First-principles data

Q: What does transition-state theory on rev-vdW-DF2//r2SCAN+rVV10 (no better than guessing on published processes) give for the initial uptake of HfCl4 with no inhibitor on pair of bare Pt(111) and, as its reference, amorphous SiO₂ with 4.1 OH/nm² (precursor at 10 Pa) (remark: this method missed its lab check on sticking probabilities; first steps on ideal surfaces, not a film's selectivity; one patch of a glass that a learned potential made; the limits are for a further step that takes 1 s or no time; the slab has a lower form; this approach missed its lab check on selectivity; uptake on Pt(111) may be too high)?
A: The lower limit of log_10[R_uptake(Pt(111))/R_uptake(SiO₂)] at 250 °C is -2.8, the lower limit of log_10[R_uptake(Pt(111))/R_uptake(SiO₂)] at 350 °C is -4.3, the maximum log10 ratio of uptake rates, Pt(111) over SiO₂, at 250 °C (upper bound) is 0.4 and the maximum log10 ratio of uptake rates, Pt(111) over SiO₂, at 350 °C (upper bound) is 1.0.